Computed values

Q: What does PBEsol on HSE06 geometries give for an Y(Zr)-Mg(Zr) pair in monoclinic zirconia (charge 0, spin 1/2, about C1 symmetry, nucleus: Zr with 7 O at 2.11 to 2.28 Å, 3.12 Å from the atom with the most spin) (remark: the isotropic part is numerically unsure by about 3 MHz; the isotropic part lacks core polarization)?
A: The isotropic ⁹¹Zr HFCC is 3.75 MHz.